Calculated properties

Within rVV10, AlAsGeSe (P3m1) (on the lattice of AlAsSiSe) is found to have a lowest optical phonon at the zone centre (negative if imaginary) of 58.87 cm⁻¹.